DFT results

- InNi₅ in Cmmm, No. 65, spins alternating (100) planes: GGA-PBEsol (remark: doubtful) mean density of states in a window of roughly ±0.4 eV centred on EF 1.653 states/eV per atom, max. atomic spin moment ms 0.000 μB, DOS spin polarization near EF -29.46 %
- hexagonal C40 Si₂Ti, at 3 GPa: r²SCAN relative volume change -1.900 %
- Ag₂SiTe₄Zn in I-4, No. 82: HSE formation energy -0.3 eV per atom
- Co₃Ta in P6₃/mmc, No. 194: EAM (force field) polycrystalline shear modulus in the Voigt-Reuss-Hill approximation 78.61 GPa, Young's modulus (Voigt–Reuss–Hill average) 211.7 GPa, elastic stiffness coefficient c11 346.2 GPa, elastic stiffness coefficient c12 189.9 GPa, elastic stiffness coefficient c13 162.3 GPa, elastic stiffness coefficient c33 347.2 GPa
- C₄H₆Te₄ in P2₁/c, No. 14: r2SCAN+rVV10 volume per atom 15 Å³/atom
- CoMn₂Ni₉ in P4/mmm, No. 123: PBEsol+DMFT maximum dynamically screened moment of a d shell in the paramagnetic state 3.492 μB, max. instantaneous d moment 3.662 μB
- Al₂InN₄Sc in P4/mmm, No. 123: WC (remark: doubtful: it includes the strain energy of another functional's geometry) formation energy -1.1 eV per atom
- Ge₃NiSr in I4mm, No. 107: PET-OMat-S (machine-learned potential) incompressibility 73 GPa
- MgCo3V4O12 in Im-3: PET-OMat-S (machine-learned potential) (remark: without LO-TO splitting) maximum zone-center phonon frequency (no LO-TO splitting) 727 cm^-1
- FeNi in Pm-3m, No. 221, on the lattice of FePd: vdW-DF-cx mean density of states in a window of roughly ±0.2 eV centred on EF 1.842 states/eV per atom, average vF 2.404 10⁵ m/s, DOS spin polarization near EF -80.45 %, max. atomic spin moment ms 2.983 μB [expt.: unstrained Fe0.5Ni0.5 (alloy, Fm-3m): ordered moment = 2.6 μB (for Fe, neutron diffraction and magnetometry)]
- AgAs₂AuCa₂ in Pmma, No. 51: GGA-PBEsol volume per atom 22 Å³/atom
- Cd₂Mn₂SeTe₃ in P3m1, No. 156: DFT-LDA magnetic moment per atom 1.2 μB per atom
- CrTe₄Ti₂ in C2/m, No. 12, spins 120° spiral: GGA-PBEsol magnetic moment per atom 0.0 μB per atom
- AuNi₂Sn in F-43m, No. 216: LAK (remark: doubtful: it includes the strain energy of another functional's geometry) formation energy 0.2 eV per atom
- ordered GaAs₀.₂Sb₀.₈ in I-4, No. 82, on the lattice of In5AsSb4: r²SCAN polycrystalline shear modulus in the Voigt-Reuss-Hill approximation 25.13 GPa, Young's modulus (Voigt–Reuss–Hill average) 51.34 GPa, elastic stiffness coefficient c11 49.19 GPa, elastic stiffness coefficient c12 1.25 GPa, elastic stiffness coefficient c13 3.35 GPa, elastic stiffness coefficient c33 46.58 GPa
- Cu₂IrNi in C2/m, No. 12, +2% biaxial strain in the (100) plane: PET-OMat-S (machine-learned potential) volume per atom 13 Å³/atom
- ferroelectric LiNbO₃: GW (G₀W₀@PBE) calculated minimum vertical band gap 5.037 eV [expt.: smallest direct gap = 3.9 eV (single crystal, 298 K, direct transition)]
- C₄NbW₂Zr in P2/m, No. 10: r²SCAN density 11.19 g/cm³, average nearest-neighbor distance ⟨dNN⟩ 2.206 Å, lattice constant a 5.457 Å, unit cell dimension b 3.160 Å, cell length c 5.475 Å, conventional unit cell angle β 109.5 °
- PtS₃Se₃Sn₂ in P3m1, No. 156, -1% uniaxial strain along [1-100]: rev-vdW-DF2 E_strain 0.782 meV/atom, uniaxial stress (+ tensile, − compressive) -1.075 GPa
- Al₂BaO₆Zr in R32, No. 155, at 12 GPa: HSE06@PBE calculated minimum vertical band gap 5.016 eV
- AlGa₂N₃ in F222, No. 22: HSE density 5.229 g/cm³, average nearest-neighbor distance ⟨dNN⟩ 1.919 Å
- Ga₂InSb₅Y₂ in I4mm, No. 107: r²SCAN formation energy -0.4 eV per atom
- BiLaO₃ in C2/m, No. 12: GGA-PBEsol calculated VBM–CBM gap 2.2 eV
- Mo₂Re₂S₃Te₅ in P3m1, No. 156, at 2 GPa: rVV10 magnetic moment per atom 0.0 μB per atom
- TiMnFePt in Pmmm, +1.2% uniaxial strain along [001]: CHGNet 0.3.0 (machine-learned potential) volume per atom 14 Å³/atom
- NbSbTaZr in I4/mmm, No. 139: HSE volume per atom 20 Å³/atom
- L12 InPt₃ in Pm-3m, No. 221, +0.8% uniaxial strain along [110]: HSE mean density of states in a window of roughly ±0.2 eV centred on EF 0.524 states/eV per atom, average vF 5.644 10⁵ m/s
- C7H13Cl2N in P212121, at 2 GPa: r2SCAN+D3(BJ) maximum first-shell bond length around nitrogen 1.059 Å, relative volume change -10.64 %
- Fe₃Ni₃Pt₂ in P-4m2, No. 115: r²SCAN magnetic moment per atom 1.6 μB per atom
- Al₂CoCu₄ in R-3m, No. 166: SevenNet-0 (machine-learned potential) elastic stiffness coefficient c44 46.01 GPa, Poisson's ratio (Voigt–Reuss–Hill average) 0.352, vL (polycrystal) 4.986 km/s, aggregate shear-wave velocity VS 2.385 km/s, θD^el 343.9 K
- ordered Sr₀.₅Ca₀.₅P₂ in C2, No. 5, at 2 GPa: PET-OMat-S (machine-learned potential) (remark: doubtful: it relaxed to a cell whose proportions differ from the given one's by over 8%) volume per atom 21 Å³/atom
- In5AlP2As4 in P4mm, +2% uniaxial strain along [110], other dimensions held: GGA-PBEsol average nearest-neighbor distance ⟨dNN⟩ 2.687 Å, minimum first-shell distance around Al 2.541 Å, maximum first-shell bond length around aluminum 2.822 Å